thermal ALD of Mo on Mo(110) using CpMo(CO)2(NO) followed by H2O2, doses: 10 Pa for 2 s then 100 Pa for 10 s, with 5 s purges by a mean-field microkinetic model on RPBE//rev-vdW-DF2 (worse than guessing on published processes) (remark: this model missed its lab check; the model has no sink for the precursor's carbon, so any that stays limits growth; saturation is unsure, as dense layers rebuild the surface; self-limited growth, with solid Mo4O11 favoured) -> net Mo growth per cycle (300 °C) 0.15 atoms/nm², net Mo growth per cycle (400 °C) 0.76 atoms/nm²